DFT results

[r2SCAN+rVV10] NOF₃ (R3m): shear modulus = 3 GPa, Young's modulus = 7 GPa
[r²SCAN] Ge₄Te₅ (P-3m1): shear modulus = 13 GPa, Young's modulus = 32 GPa
[r²SCAN] Sc₂PdB₃C₃Bi (R3): shear modulus = 64 GPa, Young's modulus = 161 GPa
[GGA-PBEsol] scandium cadmium carbide Sc₂CdC (P4/nmm): shear modulus = 41 GPa, Young's modulus = 108 GPa